DFT results

RPBE//r2SCAN+rVV10 gives an inhibitor layer of diethyl disulfide (bound by Et2S2 → 2 C2H5S*) on bare Mo(110) (1.54 nm² cell) (remark: r2SCAN+rVV10 missed its lab check on layers' densities and losses) a saturation coverage (until sites run out or further molecules gain over 2.1 eV less than the first) of 2.0 molecules per nm².
rev-vdW-DF2//r2SCAN+rVV10 gives an inhibitor layer of ethanol (bound by EtOH → C2H5O* + ½ H2) on Ru(0001) (clean surface) (1.57 nm² cell) (remark: r2SCAN+rVV10 missed its lab check on layers' densities and losses) a saturation coverage (until sites run out or further molecules gain over 0.7 eV less than the first) of 5.7 molecules per nm².
rev-vdW-DF2//r2SCAN+rVV10 predicts that an inhibitor layer of (dimethylamino)trimethylsilane (bound by SiMe3(NMe2) + H* → SiC3H9* + C2H7N) on amorphous HfO2 surface bearing 6.7 OH groups per nm² (1.19 nm² cell) (remark: r2SCAN+rVV10 missed its lab check on layers' densities and losses; one patch of a glass that a learned potential made; sensitive to the site) has a saturation coverage (until sites run out or further molecules gain over 0.5 eV less than the first) of 2.5 molecules per nm².
rev-vdW-DF2//r2SCAN+rVV10 gives an inhibitor layer of ethanethiol (bound by EtSH → C2H5S* + ½ H2) on Cu(111) (clean surface) (1.48 nm² cell) (remark: r2SCAN+rVV10 missed its lab check on layers' densities and losses) a saturation coverage (until sites run out or further molecules gain over 1.0 eV less than the first) of 6.1 molecules per nm².
optB88-vdW//r2SCAN+rVV10 predicts that an inhibitor layer of 1,3-dimethylimidazol-2-ylidene (bound by IMe + H* → C5H9N2*) on methylated a-SiO2 representing SiOCH, with surface densities of 2.8 nm⁻² for Si-CH3 and 1.4 nm⁻² for OH (1.45 nm² cell) (remark: r2SCAN+rVV10 missed its lab check on layers' densities and losses; one more molecule would fit; one patch of a glass that a learned potential made; the slab may have a lower form; this layer may not form) has a saturation coverage (until sites run out or further molecules gain over 0.7 eV less than the first) of 0.7 molecules per nm².
r2SCAN+rVV10 gives an inhibitor layer of butylamine (bound by BuNH2 → C4H10N* + ½ H2) on bare W(110) (1.48 nm² cell) (remark: this method missed its lab check on layers' densities and losses; this form may be reached only by further steps) a saturation coverage (until sites run out or further molecules gain over 1.1 eV less than the first) of 6.1 molecules per nm².
r2SCAN+rVV10 predicts that an inhibitor layer of trimethylamine (bound by NMe3 → C3H8N* + ½ H2) on clean TiN (100) facet (1.78 nm² cell) (remark: this method missed its lab check on layers' densities and losses; its electronic state is in doubt; this layer may not form) has a saturation coverage (until sites run out or further molecules gain over 0.5 eV less than the first) of 2.8 molecules per nm².
ωB97M-V//r2SCAN+rVV10 gives an inhibitor layer of methanethiol (bound by MeSH + OH* → CH3S* + H2O) on amorphous Al2O3 with 7.2 OH per nm² (1.11 nm² cell) (remark: r2SCAN+rVV10 missed its lab check on layers' densities and losses; one patch of a glass that a learned potential made; the full layer is unfavourable at 200 °C and 100 Pa; the slab has a lower form) a saturation coverage (until sites run out or further molecules gain over 0.5 eV less than the first) of 5.4 molecules per nm².
rev-vdW-DF2//r2SCAN+rVV10 gives an inhibitor layer of butylphosphonic acid (bound by BuPO3H2 + H* → PC4H10O3* + H2) on Si(100)-(2×1), with one H on each dimer atom (1.18 nm² cell) (remark: r2SCAN+rVV10 missed its lab check on layers' densities and losses; this layer may not form) a saturation coverage (until sites run out or further molecules gain over 0.5 eV less than the first) of 5.1 molecules per nm².
rev-vdW-DF2//r2SCAN+rVV10 gives an inhibitor layer of 3-hexyne (bound by hexyne + H* → C6H11*) on model native oxide of W: a-WO3, 4.1 OH nm⁻² (1.46 nm² cell) (remark: r2SCAN+rVV10 missed its lab check on layers' densities and losses; one patch of a glass that a learned potential made) a saturation coverage (until sites run out or further molecules gain over 0.5 eV less than the first) of 2.7 molecules per nm².
r2SCAN+rVV10 predicts that an inhibitor layer of aniline (bound by aniline → C6H6N* + ½ H2) on bare NiAl(110) (0.92 nm² cell) (remark: this method missed its lab check on layers' densities and losses) has a saturation coverage (until sites run out or further molecules gain over 0.5 eV less than the first) of 4.3 molecules per nm².